DFT results

When a Mg_{Si} center in β-Si3N4 (charge 0, spin 1, about Cs symmetry, nucleus: N with 2 Si at 1.73 Å and 1 Mg at 2.02 Å, 3.09 Å from the atom with the most spin) is calculated with DFT-HSE06, the isotropic ¹⁴N hyperfine coupling a is 10.5 MHz, the axial ¹⁴N hyperfine coupling b (A∥ = a + 2b) is 16.8 MHz, the quadrupole coupling eQVzz/h of ¹⁴N is 4.48 MHz, the field-gradient asymmetry η is 0.70, the net spin on the atom (in its Voronoi cell) is 0.708 electrons and the net s spin on the atom (in its PAW sphere) is 0.016 electrons.
When HF on F/H-terminated GaN(10-10) (one F atop every surface Ga, one H atop every surface N) (coverage 1.01 per nm², intact) is calculated with r²SCAN+rVV10, the deformation energy of the surface is 0.08 eV, the deformation energy of the adsorbate is 0.02 eV, the interaction energy of the deformed adsorbate and surface is -0.72 eV, the nonlocal dispersion term of the adsorption energy is -0.09 eV, the zero-point energy change on adsorption is 0.08 eV and the highest harmonic wavenumber of the adsorbate is 3607 cm-1.
When MoO2Cl2 adsorbed on Si-terminated tetragonal MoSi2(112) precovered with 4.8 Cl per nm² (1.24 nm² cell) is calculated with rev-vdW-DF2 (remark: the surface itself rearranges; the layer rearranges into a higher form than its reference, and a lower one may exist), the net Bader charge on the adsorbate is -2.97 e, the work function change on adsorption is -0.27 eV and the highest harmonic wavenumber of the adsorbate is 691 cm-1.
When the band of the antisymmetric Al-N stretch of N bonded to two Al and Mo (mixed with the skeletal bend at Mo bonded to Cl, N and two O; one mode per cell) at the reacting site after the step MoO2Cl2 → MoO2Cl* + Cl* on bare AlN(10-10) (0.9 nm² cell) is calculated with DFT-PBEsol (remark: not checked against measurements; the product may have lower forms; rough, from few k-points), the infrared intensity (per cell, summed over both in-plane directions) is 490 km/mol.
We ran a collision-limit estimate on PBE0-D3(BJ) on the gas-phase reaction Ni(C2Me2)(CO)3 → Ni(CO)3 + butyne (C2Me2: 2-butyne, butyne: 2-butyne) (remark: not checked against measurements) and found that its log10 of an upper bound on the high-pressure rate constant in s⁻¹ (200 °C) is 11.4 and its log10 of an upper bound on the high-pressure rate constant in s⁻¹ (300 °C) is 12.4.
When a free-standing 1.21 nm diameter [100] nanowire of orthorhombic TiSi2 (Fddd) (with a the shortest axis and c the longest, 39 atoms per repeat, as Ti13Si26, 300 K, current along the wire) is calculated with PBEsol on rescaled r²SCAN geometries (remark: not checked against measurements; partly reconstructed from the ideal cut), the ballistic conductance is 5.09 G₀, the ballistic conductance per cross-sectional area is 0.349 ×10¹⁵ S/m², the ratio to the bulk's ballistic conductance per area is 0.519 and the ratio to the bulk's conductivity (at the same constant relaxation time) is 0.173.
When an O atom (bonded to 1 In, 1 Ga and 1 Zn; 3.93 Å from the defect) at an O vacancy (charge +2; the missing O was bonded to 1 In, 2 Ga and 1 Zn; nearest metals Ga at 2.1 Å, Ga at 2.2 Å, In at 2.7 Å, Ga at 3.0 Å and Zn at 3.1 Å) in In-Ga-Zn oxide (amorphous, 2:1:1 metal atomic ratio) is calculated with HSE06 on r²SCAN geometries (remark: such values missed their lab check; a learned potential made the glass; includes a lasting rearrangement of the glass), the quadrupole coupling C_Q of ¹⁷O is 4.75 MHz.
We ran DFT-PBEsol on randomly placed Si atoms on Mo sites in tetragonal Mo5Si3 (I4/mcm) (6.2 per 100 lattice sites, or 10% of the Mo sites) and found that its typical distance from Si to the nearest Si is 2.45 Å, its typical distance from Si to the nearest Mo is 2.51 Å and its typical distance from Mo to the nearest Mo is 2.72 Å.
We ran DFT-HSE06 on a Va_{Zr} center in monoclinic ZrO2 (net spin 0 μB at charge -2 and 1 μB at charge -3, in a metastable form at charge -3) (remark: one charge is never the lowest (negative U); the carrier changes its orbital on the way; one vibration describes it poorly; the host also self-traps holes; from an extrapolated curve; such barriers missed their lab check, and real ones can be far lower) and found that its Marcus capture barrier (hole capture at charge -3) is 0.11 eV.
When Rh(CO)⁻ formation from gaseous Rh(CO)(NH3) by electron-induced dipolar dissociation with loss of NH3⁺ is calculated with CCSD(T)//ωB97X-D3(BJ) (remark: not checked against measurements), the thermochemical threshold energy at 0 K is 10.11 eV.
We ran ωB97M-V/C-PCM//B3LYP-D4 on the aqueous cleavage of the Ge-O bond of GeF3-OSiH3 (a cluster model of SiGe's oxide) by OH⁻ (3 further explicit waters, etchant at 1 mol/L, associative path) (remark: this method missed its lab check; the change with temperature is unreliable; rough, as its top isn't a saddle) and found that its log10 of the Eyring rate per bond in s⁻¹ (80 °C, 1 mol/L of etchant) is 4.7.
We ran RPBE + Boltzmann transport on hexagonal LiC6 (P6/mmm) (remark: the same calculation in r2SCAN missed its lab check) and found that its electron mean free path at 295 K, as ρλ over the phonon-limited resistivity (along a) is 30.5 nm, its electron mean free path at 295 K, as ρλ over the phonon-limited resistivity (along c) is 18.3 nm, its current-weighted electron mean free path at 295 K (along a) is 33.3 nm and its current-weighted electron mean free path at 295 K (along c) is 25.2 nm.
We ran ωB97X-D3(BJ) on gaseous SbClBr2 (name: dibromochloroantimony) and found that its harmonic wavenumber (mode 1 of 6 in ascending order) is 85 cm-1, its harmonic wavenumber (mode 2 of 6 in ascending order) is 105 cm-1, its harmonic wavenumber (mode 3 of 6 in ascending order) is 126 cm-1, its harmonic wavenumber (mode 4 of 6 in ascending order) is 271 cm-1, its harmonic wavenumber (mode 5 of 6 in ascending order) is 277 cm-1 and its harmonic wavenumber (mode 6 of 6 in ascending order) is 385 cm-1.
When phosphorus diffusing interstitially in sinoite (Si2N2O) (path: the lowest for long-range travel along one line, charge -1) is calculated with DFT-HSE06 (remark: not checked against measurements), the migration barrier is 1.41 eV, the migration volume (positive if pressure raises the barrier) is -5.5 Å³, the slope of the migration barrier with tensile biaxial strain in the (001) plane is 125 meV/% and the slope of the migration barrier with tensile strain under uniaxial stress along [100] is 36 meV/%.
When an O atom (in C10H12HfLaO3; bonded to H, Hf and La) of the adsorbed product of the step Hf-O-H* + LaCp3 → Hf-O-La(C5H5)2* + CpH (earlier: HfCl4 binds at O-H and loses Cl as HCl, then H2O replaces the grafted group's Cl with OH, releasing HCl (three times)) on (101) face of alpha-cristobalite SiO2 carrying 4.9 hydroxyls per square nanometre as single silanols (coverage 0.61 per nm²) is calculated with PBEsol ΔSCF on r²SCAN+rVV10 geometries (remark: its lab check passed, but had no case like this; the product may have lower forms), the core-level O 1s binding energy (from the vacuum level of the adsorbate-free surface, calibrated to one measured line) is 538.19 eV and the core-level O 1s binding-energy shift (relative to the substrate's own line) is 0.25 eV.
We ran RPBE ΔSCF on r²SCAN+rVV10 geometries on a Cl atom (in Cl2HSi; bonded to Si, and to Ti of the surface; one of 2 alike) of reacted SiHCl3 (split into Cl2HSi (on Ti) and Cl (on Ti)) on bare TiN(100) (coverage 0.86 per nm²) (remark: not checked against measurements; other products may be lower) and found that its core-level Cl 2p3/2 binding-energy shift (relative to Cl bonded to Si in gaseous SiHCl3, after adding the adsorbate-free surface's work function) is -4.13 eV.
When aqueous [WO2(HPO4)(H2PO4)(OH)(H2O)]²⁻ (distorted octahedral, singlet, ligand bound by 2 phosphoryl O, protonated at phosphoryl O ×3; ligand, in any protonation state: phosphate) is calculated with B3LYP-D4/C-PCM with no outer waters, the shortest bond length from W to the ligand's phosphoryl O is 1.990 Å, the longest bond length from W to the ligand's phosphoryl O is 2.158 Å, the shortest bond length from W to oxo is 1.740 Å, the longest bond length from W to oxo is 1.748 Å, the bond length from W to hydroxide is 1.944 Å and the bond length from W to water is 2.336 Å.
When a Zn atom (with a share of the trapped electrons; neighbours O at 1.94, 1.98 and 2.00 Å; nearest metal Zn at 2.50 Å; 1.76 Å from the defect) at an O vacancy holding one H (charge -1; as H on metal; the missing O was bonded to 4 Zn; nearest metals Zn at 1.6 Å, Zn at 1.8 Å, Zn at 1.9 Å, Zn at 2.1 Å and Zn at 2.9 Å) in amorphous gallium-zinc oxide (1:2 Ga:Zn) is calculated with LAK on r²SCAN geometries (remark: such values missed their lab check; a learned potential made the glass; it may ionize in a larger cell; metals trap two of the electrons, and in HSE06 such forms are almost never as stable as charge +1), the quadrupole coupling C_Q of ⁶⁷Zn is 13.8 MHz and the field-gradient asymmetry η is 0.48.
We ran HISS on a S_{O} center in MgO (net spin 1 μB at charge +1 and 0 μB at charge 0) (remark: such values missed their lab check) and found that its vertical emission energy if radiative (electron capture at charge +1) is 5.65 eV and its vertical photoionization energy (hole release from charge +1) is 2.16 eV.
When solid Zn(C8H14NO2)2 (C8H14NO2 has SMILES CCCN=C(C)C=C([O-])OC) (molecular crystal, space group P-1, 2 formula units per primitive cell) is calculated with r²SCAN+rVV10//rev-vdW-DF2 (remark: the same calculation in rev-vdW-DF2 missed its lab check on differences between like compounds; melting and decomposition are ignored), the log10 of the vapor pressure in Pa (25 °C) is -7.3, the log10 of the vapor pressure in Pa (125 °C) is -0.7, the log10 of the vapor pressure in Pa (175 °C) is 1.5, the log10 of the vapor pressure in Pa (225 °C) is 3.2 and the sublimation temperature at a vapor pressure of 1 Torr is 465 K.
We ran DFT-HSE06 on an O_{P} center in GaP (charge 0, spin 1/2, about C3v symmetry, nucleus: P with 4 Ga at 2.35 to 2.36 Å, 2.36 Å from the atom with the most spin, mean of 3 alike) and found that its net spin on the atom (in its Voronoi cell) is 0.052 electrons, its net s spin on the atom (in its PAW sphere) is 0.004 electrons, its net p spin on the atom (in its PAW sphere) is 0.017 electrons and its net d spin on the atom (in its PAW sphere) is 0.004 electrons.
We ran r²SCAN+rVV10//rev-vdW-DF2 on BHBr* → BH* + Br* on Mo(321) (remark: not checked against measurements) and found that its reaction energy (each species adsorbed separately) is -1.88 eV.
We ran r²SCAN+rVV10 on AlMe2Cl on clean TaC(100) (coverage 0.78 per nm², intact) and found that its shortest bond from adsorbate Cl to surface Ta is 2.66 Å, its shortest bond from adsorbate C to surface Ta is 2.61 Å, its shortest bond from adsorbate Al to surface C is 2.03 Å, its largest change in Al-Cl bond length on adsorption is 0.135 Å and its largest change in Al-C bond length on adsorption is 0.078 Å.
When Si-F scission by OH⁻ (aq., Si(SiH3)3-F cluster for post-halogen-etch Si) (3 further explicit waters, etchant at 1 mol/L, associative path) is calculated with DLPNO-CCSD(T)/CBS//B3LYP-D4 plus ωB97M-V/SMD solvation (remark: this method missed its lab check; in ωB97M-V/SMD it lies below a neighboring minimum, so is no barrier from that side), the Gibbs energy of the first transition state relative to the separated reactants (Si-O forms and H transfer, 25 °C) is 26.9 kJ/mol.
We ran DFT-r2SCAN on Hf_{In}-Va_{In} in monoclinic InGaZnO4 (P2/m) (Ga and Zn ordered in rows, charge -2, on the In site with 6 O at 2.15 to 2.21 Å and the In site with 6 O at 2.17 to 2.23 Å) and found that its Bader charge of O (one atom 3.0 Å from the defect's centre) is -1.28 e, its Bader charge of O (mean over 2 atoms 3.6 Å from the defect's centre) is -1.33 e, its Bader charge of O (mean over 2 atoms 3.8 Å from the defect's centre) is -1.27 e, its Bader charge of In (one atom 4.2 Å from the defect's centre) is 1.94 e, its Bader charge of In (one atom 4.3 Å from the defect's centre) is 1.93 e and its Bader charge of In (one atom 4.8 Å from the defect's centre) is 1.93 e.
When H on C's site in C (Fd-3m) (charge -1, 2 unpaired electrons, H relaxed off the site, no free-carrier scattering, 1e20 defects/cm³) is calculated with HSE06 (partly with r²SCAN force constants) + T-matrix and Boltzmann transport (remark: the same calculation in r2SCAN missed its lab check on dopants that give free carriers; leaves out scattering by the defect's spin or reorientation; from a small supercell, whose images affect the defect strongly), the lattice thermal conductivity at 300 K (with only the defect's mass change) is 1850 W/(m K) and the lattice thermal conductivity at 300 K (with only the defect's force-constant change) is 800 W/(m K).
When the reaction O-H* + MoO2Cl2 → O-MoO2Cl* + HCl at a full inhibitor layer of (diethylamino)trimethylsilane (bound by SiMe3(NEt2) + H* → SiC3H9* + C4H11N; 2.7 per nm²), less one molecule per cell, on amorphous Al2O3 surface bearing 7.2 OH groups per nm² (1.11 nm² cell) is calculated with optB88-vdW//r²SCAN+rVV10 (remark: not checked against measurements; one patch of a glass that a learned potential made; the slab has a lower form), the transition-state energy (relative to the separated reactants) is -0.07 eV, the activation barrier (from the adsorbed state) is 1.13 eV, the reaction energy (from the separated reactants to the adsorbed products) is -0.72 eV and the reaction energy (from the separated reactants to the separated products) is -0.29 eV.
We ran HSE06 (relaxed in HSE06) on H interstitial in 3:2:1 (In:Ga:Zn) amorphous In-Ga-Zn oxide (174-atom sample no. 6, Fermi level at the conduction band minimum, against ½H2) (remark: a learned potential made the glass; not checked against measurements) and found that its formation energy at the most stable site (charge +1) is -1.15 eV, its formation energy at the most stable site (charge -1, counting only the hydride at -1) is 0.79 eV and its formation energy at the most stable site (charge -1, as a hydroxyl beside two trapped electrons) is 0.05 eV.
When O interstitial in 1:3:6 (In:Ga:Zn) amorphous In-Ga-Zn oxide (at a site where it rests at charge 0 as a peroxide ion, with O bonded to Zn at 1.96 Å, Zn at 1.98 Å, and O bonded to Zn at 2.01 Å, Zn at 2.07 Å) is calculated with DFT-r2SCAN (remark: a learned potential made the glass; not checked against measurements, and a related check on crystals missed; the RPA puts such levels lower in energy; one site in one model; includes a lasting rearrangement of the glass), the transition level below conduction band (0/-2) is 0.92 eV.
When the gas-phase dissociative ionization e⁻ + Te(NCO)2 → Te(NCO)⁺ + NCO + 2 e⁻ is calculated with B2GP-PLYP-D3(BJ)//ωB97X-D3(BJ) (remark: not checked against measurements), the thermochemical threshold energy at 0 K is 11.26 eV.
When a B_{i} center in GaAs is calculated with DFT-r2SCAN (remark: the spin is unsure; a lower state may be missing), the unpaired electrons (charge +1) is 0.0, the unpaired electrons (charge 0) is 1, the unpaired electrons (charge -1) is 0.0 and the local moment on the B atom (charge 0, in its PAW sphere) is 0.12 μB.
When H interstitial near the amorphous Al2O3/amorphous In3GaZn2O8 interface (0.2 Å into the amorphous Al2O3 from interface 2, bonded to 1 O at charge +1, bonded to 1 Ga at charge -1) is calculated with HISS (remark: one site in one model; the H stays a proton, with its electrons on the stack's own atoms; the same calculation in HSE06 missed its lab check), the effective correlation energy U (charge 0) is -2.43 eV.